Relaxed structures from a DFT study of Cd on Ga's site next to a vacancy of P in GaP (F-43m)

They can include metastable forms, forms that only their symmetry keeps from distorting, and reference structures, such as a clean host or a free molecule. Many lattices were held, and may come from another functional. Learned potentials proposed many of the starting structures, and made any amorphous part.

A supercell with the defect (1 Cd, 107 Ga and 107 P atoms, charge -2), relaxed in r2SCAN:
215
Lattice="0 0 16.3558 0 16.3559 0 -16.3559 0 0" pbc="T T T"
Ga -13.655 2.686 0.037
Ga -0.012 5.428 0.011
Ga -10.921 5.462 0.008
Ga -13.653 8.192 0.006
Ga -8.161 8.176 0.003
Ga -2.714 8.194 0.012
Ga -10.886 10.879 -0.002
Ga -5.434 10.936 0.009
Ga -0.007 10.99 0.023
Ga -8.183 13.633 0.003
Ga -10.914 16.348 0.007
Ga -2.805 14.046 0.341
Cd -0.181 15.843 0.512
P -4.138 1.372 1.323
P -14.97 1.343 1.417
P -9.546 1.368 1.364
P -12.271 4.087 1.367
P -6.821 4.095 1.357
P -1.369 4.053 1.361
P -15.006 6.811 1.365
P -9.531 6.812 1.364
P -4.079 6.817 1.364
P -12.248 9.518 1.364
P -6.803 9.552 1.365
P -1.358 9.57 1.366
P -14.932 12.261 1.381
P -9.542 12.259 1.365
P -4.093 12.311 1.385
P -12.269 14.988 1.367
P -6.823 14.995 1.361
Ga -2.805 16.016 2.31
Ga -16.326 13.91 2.445
Ga -10.897 2.737 2.735
Ga -5.458 2.719 2.714
Ga -0.001 2.664 2.729
Ga -13.653 5.432 2.729
Ga -2.714 5.433 2.712
Ga -8.165 5.459 2.727
Ga -10.907 8.155 2.73
Ga -5.429 8.194 2.725
Ga -0.005 8.191 2.722
Ga -13.608 10.896 2.72
Ga -8.192 10.888 2.73
Ga -2.696 10.967 2.732
Ga -10.909 13.631 2.725
Ga -8.183 16.353 2.723
Ga -13.597 0.032 2.768
Ga -5.497 13.599 2.757
P -1.43 1.174 3.893
P -1.283 12.398 3.958
P -4.094 14.971 4.045
P -12.223 1.378 4.124
P -6.82 1.362 4.087
P -15.02 4.073 4.097
P -9.528 4.101 4.096
P -4.079 4.066 4.075
P -12.284 6.801 4.093
P -6.79 6.819 4.088
P -1.364 6.813 4.084
P -14.989 9.548 4.085
P -9.546 9.519 4.098
P -4.065 9.569 4.081
P -6.853 12.243 4.113
P -12.25 12.256 4.1
P -14.932 14.974 4.094
P -9.542 14.991 4.097
Ga -2.699 2.61 5.337
Ga -5.427 5.442 5.445
Ga -2.714 8.193 5.443
Ga -0.009 10.979 5.377
Ga -2.696 13.623 5.389
Ga -5.434 16.346 5.42
Ga -0.007 16.333 5.366
Ga -10.886 0.002 5.476
Ga -13.637 2.722 5.452
Ga -8.173 2.726 5.456
Ga -10.911 5.448 5.456
Ga -0.008 5.442 5.452
Ga -13.646 8.176 5.454
Ga -8.166 8.169 5.455
Ga -10.901 10.895 5.46
Ga -5.445 10.903 5.453
Ga -13.608 13.636 5.46
Ga -8.192 13.626 5.468
P -15.021 1.347 6.783
P -4.077 1.348 6.791
P -9.526 1.368 6.835
P -1.381 4.034 6.762
P -12.275 4.087 6.823
P -6.803 4.092 6.814
P -15.006 6.808 6.822
P -9.54 6.812 6.817
P -4.074 6.818 6.808
P -12.275 9.534 6.822
P -6.805 9.535 6.821
P -1.345 9.575 6.781
P -14.989 12.27 6.808
P -9.546 12.258 6.837
P -4.065 12.275 6.787
P -12.248 14.991 6.838
P -6.803 14.99 6.804
P -1.358 14.99 6.785
Ga -10.915 2.721 8.186
Ga -5.431 2.721 8.162
Ga -0.009 2.711 8.161
Ga -13.642 5.445 8.187
Ga -8.176 5.448 8.178
Ga -2.716 5.43 8.153
Ga -10.906 8.175 8.181
Ga -5.438 8.174 8.181
Ga -0.01 8.188 8.168
Ga -13.646 10.901 8.18
Ga -8.166 10.901 8.186
Ga -2.715 10.913 8.163
Ga -10.907 13.626 8.2
Ga -5.429 13.63 8.162
Ga -0.005 13.633 8.165
Ga -2.714 16.343 8.161
Ga -13.653 16.35 8.164
Ga -8.161 16.352 8.18
P -12.294 1.359 9.539
P -6.803 1.367 9.534
P -1.364 1.354 9.541
P -15.01 4.077 9.543
P -9.546 4.089 9.542
P -4.079 4.088 9.535
P -12.273 6.81 9.545
P -6.812 6.816 9.54
P -1.366 6.813 9.543
P -15.006 9.533 9.547
P -9.54 9.538 9.544
P -4.074 9.548 9.537
P -6.79 12.267 9.537
P -1.364 12.272 9.543
P -15.006 14.99 9.545
P -9.531 14.991 9.544
P -4.079 14.992 9.539
P -12.284 12.263 9.554
Ga -5.446 0.002 10.901
Ga -13.66 2.709 10.924
Ga -8.178 2.724 10.899
Ga -2.722 2.723 10.91
Ga -10.914 5.445 10.911
Ga -0.014 5.434 10.922
Ga -5.443 5.456 10.9
Ga -13.642 8.168 10.91
Ga -8.176 8.177 10.907
Ga -2.716 8.203 10.925
Ga -10.911 10.9 10.907
Ga -5.427 10.911 10.914
Ga -0.008 10.903 10.913
Ga -13.653 13.627 10.924
Ga -8.165 13.629 10.897
Ga -2.714 13.644 10.922
Ga -10.921 16.348 10.894
Ga -0.012 16.344 10.927
P -15.008 1.344 12.3
P -9.563 1.368 12.25
P -4.095 1.367 12.261
P -12.287 4.086 12.27
P -6.819 4.098 12.258
P -1.354 4.053 12.303
P -15.011 6.813 12.279
P -9.546 6.814 12.267
P -4.079 6.82 12.267
P -12.275 9.533 12.269
P -6.803 9.542 12.264
P -1.381 9.594 12.322
P -15.02 12.258 12.282
P -9.528 12.26 12.255
P -4.079 12.281 12.29
P -12.271 14.989 12.269
P -6.82 14.999 12.261
P -1.369 14.995 12.303
Ga -8.202 0.003 13.611
Ga -10.925 2.72 13.635
Ga -5.454 2.734 13.621
Ga -13.66 5.432 13.646
Ga -2.722 5.446 13.633
Ga -8.178 5.456 13.631
Ga -10.915 8.169 13.635
Ga -5.431 8.194 13.634
Ga -0.009 8.195 13.645
Ga -13.637 10.903 13.634
Ga -8.173 10.9 13.63
Ga -10.897 13.621 13.619
Ga -5.458 13.642 13.637
Ga -2.729 0.038 13.667
Ga -0.048 2.632 13.724
Ga -2.699 11.019 13.745
Ga -0.001 13.627 13.692
Ga -13.655 16.318 13.669
P -12.277 1.355 15
P -6.868 1.395 14.961
P -15.008 4.056 15.012
P -9.563 4.106 14.987
P -4.095 4.095 14.989
P -12.294 6.816 14.996
P -6.803 6.821 14.989
P -1.364 6.814 15.002
P -9.526 9.52 14.988
P -15.02 9.572 15.009
P -4.077 9.565 15.008
P -12.223 12.231 14.977
P -6.82 12.269 14.993
P -14.97 14.938 15.012
P -9.546 14.992 14.988
P -4.138 15.033 14.984
P -1.353 1.242 15.114
P -1.43 12.463 15.182
Ga -5.509 0.042 16.313
Ga -2.729 2.689 16.317
Ga -13.597 13.587 16.323
Ga -8.202 2.745 16.353
Ga -5.446 5.455 16.354
